Simulation summary

r2SCAN with half a core hole predicts that an O atom (neighbours Zn at 1.90 Å (which has 4 O), In at 2.08 Å (4 O), Zn at 2.16 Å (4 O), In at 2.23 Å (5 O); 3.98 Å from the defect) at an O vacancy (charge +2; the missing O was bonded to 3 In and 1 Zn; nearest metals In at 2.4 Å, In at 2.6 Å, Zn at 2.8 Å, In at 3.2 Å and Zn at 3.3 Å) in InGaZnO4 (amorphous, low density, 5.24 g/cm³) (remark: such values missed their lab check; a learned potential made the glass; includes a lasting rearrangement of the glass) has a shift of the onset of the O K-edge absorption (relative to the same atom without the defect) of 0.31 eV and a shift of the centroid of the O K-edge absorption (relative to the same atom without the defect) of -0.13 eV.